Calculated properties

formula, system, method, d(O–C) at the transition state for the bond being cleaved [Å], magnitude of the imaginary frequency at the transition state in the rigid-slab approximation [cm-1], "q_ads(TS), net Bader charge [e]", E_ZPE(TS) − E_ZPE(IS) [eV]
CO2* → CO* + O* over Rh(111) with a CO precoverage of 6.0 per nm², supercell area of 1.01 nm², rev-vdW-DF2, 1.80, 423, -0.63, -0.07